As measured, Bi (phase not stated) has a band gap of 0.8 eV (monolayer, planar honeycomb bonded to SiC(0001), topologically nontrivial gap).
Task: estimate the DFT-PBEsol result for elemental bismuth (space group P6₃/mmc).
Answer: calculated band gap 0.00 eV

Q: What does DFT-PBEsol give for BiCaClS₂(100) (space group C2/m) (19.7 Å thick film)?
A: The calculated band gap is 1.23 eV.

Q: What does HSEsol give for a (100) thin film of MgSbZr (≈11-Å-thick layer, indices in the ordered crystal's lattice basis)?
A: The calculated band gap is 0.00 eV.

Q: What does EV93 give for a sheet of Sr2ZnO2I2 (space group I4/mmm) (3 layers)?
A: The calculated band gap is 1.80 eV.